Calculated properties

r2SCAN run on nickel containing dissolved rhodium at 600 kelvin finished: free energy of solute segregation to grain boundaries = -0.232 eV, lowest site segregation energy ΔE_seg = -0.447 eV, volume increase per atom of solute in solid solution = 4.21 Å3
r2SCAN+rVV10 run on KBr(100)/SrN₆(001) junction finished: work of interfacial separation = 0.207 J/m², shortest interatomic distance across the interface = 2.80 Å, interface dipole barrier = -0.857 eV
r2SCAN+rVV10 with HSE06 band edges run on P63/mmc Mg(0001) on P-6m2 GaSe(0001) (remark: this method failed a lab check: a barrier's change between two metals on one substrate) finished: Ec − EF at the interface = 0.276 eV, EF − Ev at the interface = 1.50 eV
r2SCAN+rVV10 with HSE06 band edges run on Ca₂Nb₂O₇(110)/MgTe₂O₅(001) heterostructure finished: valence-band offset (Ca₂Nb₂O₇ minus MgTe₂O₅) = -0.730 eV, conduction-band offset (Ca₂Nb₂O₇ minus MgTe₂O₅) = -1.07 eV
r2SCAN+rVV10 run on Pnma Fe3C(010) on F-43m SiC(110), fit 2 finished: shortest interatomic distance across the interface = 1.91 Å, interface dipole barrier = -0.813 eV
r2SCAN+rVV10 run on Sn(101)/HoMg(110) junction finished: work of interfacial separation = 2.11 J/m², shortest interatomic distance across the interface = 2.89 Å, ΔΦ (Sn relative to HoMg) = 0.333 eV
HSE06 run on orthorhombic Ga2 In1 N3 (Cmc2₁, #36) finished: Nv*K* (electrons, HSE06) = 0.9, effective mass m* of electrons along the axis of smallest mass from the HSE06 hybrid functional = 0.17 m0, effective mass m* of electrons along the axis of largest mass from the HSE06 hybrid functional = 0.18 m0, minimum vertical separation between the two lowest conduction bands near the CBM (HSE06) = 2.64 eV, assured Fermi surface complexity factor for electrons from HSE06 = 0.9, assured conduction-band density of states effective mass at the HSE06 level = 0.17 m0
r2SCAN+rVV10 run on Pmc21 ScAlN2(010) [wurtzite (10-10)] on P-6m2 InSe(0001) finished: work of interfacial separation = 0.575 J/m², shortest interatomic distance across the interface = 3.09 Å, interface dipole barrier = -0.609 eV
r2SCAN run on cubic In1 Ti6 Zn1 (Pm-3, #200) finished: enthalpy of formation = -0.14 eV per atom
r2SCAN+rVV10 run on Re(0001)/ScAlO₃(100) junction finished: shortest interatomic distance across the interface = 2.09 Å, interface dipole barrier = 1.52 eV
r2SCAN+rVV10 run on tetragonal YSi₂(101)/Pa(101) junction finished: work of interfacial separation = 3.41 J/m², shortest interatomic distance across the interface = 2.87 Å, ΔΦ (YSi₂ relative to Pa) = 1.17 eV
a dielectric-dependent hybrid with spin–orbit coupling run on BiSc0.75Al0.25O3/CaSnO3, coherently strained to (001)-oriented BiSc0.75Al0.25O3 (remark: this method failed a lab check: barrier for electrons) finished: conduction-band offset (CaSnO3 minus BiSc0.75Al0.25O3) = -0.0779 eV
r2SCAN+rVV10 run on monoclinic Nb1 Ta2 Te6 (C2/m, #12) finished: work of adhesion to the MgO(001) surface from r2SCAN with the rVV10 van der Waals correction = 0.34 J/m², interfacial energy with MgO(001) (r2SCAN+rVV10) = 1.15 J/m²
r2SCAN+rVV10 run on TlInS₂(0001)/SrZnF₄(112) junction finished: work of interfacial separation = 0.203 J/m², shortest interatomic distance across the interface = 2.86 Å, interface dipole barrier = 0.837 eV
r2SCAN+rVV10 with HSE06 band edges run on Ca₄Bi₂O(001)/Ca₃BiN(100) heterostructure finished: valence-band offset (Ca₄Bi₂O minus Ca₃BiN) = -1.02 eV, conduction-band offset (Ca₄Bi₂O minus Ca₃BiN) = -0.801 eV
r2SCAN+rVV10 with HSE06 band edges run on Ga₂AsP(100) [zincblende (110)]/AlInP₂(100) [zincblende (110)] heterostructure finished: valence-band offset (Ga₂AsP minus AlInP₂) = 0.499 eV, conduction-band offset (Ga₂AsP minus AlInP₂) = 0.0723 eV
r2SCAN+rVV10 run on Mo₂GaC(10-12)/BaNiF₆(11-20) junction (remark: this method failed a lab check: work of separation) finished: work of interfacial separation = 2.48 J/m²
r2SCAN run on trigonal Hf3 N4 Sc2 (P-3m1, #164) finished: magnetic moment = 0.00 μB/atom
r2SCAN+rVV10 run on PtS(101)/InGaN₂(110) [wurtzite (10-10)] junction finished: work of interfacial separation = 1.61 J/m², shortest interatomic distance across the interface = 1.71 Å, interface dipole barrier = 1.25 eV
r2SCAN+rVV10 run on Al(111)/TlBiS₂(0001) junction finished: shortest interatomic distance across the interface = 2.98 Å, interface dipole barrier = 0.237 eV
r2SCAN+rVV10 run on MgRh₂O₄(111)/MoSe₂(0001) junction finished: work of interfacial separation = 1.23 J/m², shortest interatomic distance across the interface = 2.39 Å, interface dipole barrier = -1.40 eV
r2SCAN+rVV10 run on Ga(010)/Ta₂O₅(111) (B-type pentoxide structure) finished: metal–substrate distance = 1.73 Å
r2SCAN+rVV10 with HSE06 band edges run on Fm-3m Rb2SnCl6(111) on P63/mmc MoTe2(0001) finished: valence-band offset (Rb₂SnCl₆ minus MoTe₂) = -2.77 eV, conduction-band offset (Rb₂SnCl₆ minus MoTe₂) = -0.199 eV
r2SCAN+rVV10 with HSE06 band edges run on Nb(110) contact to SnO₂(100) (remark: this method failed a lab check: a barrier's change between two metals on one substrate) finished: Ec − EF at the interface = -0.499 eV, EF − Ev at the interface = 3.35 eV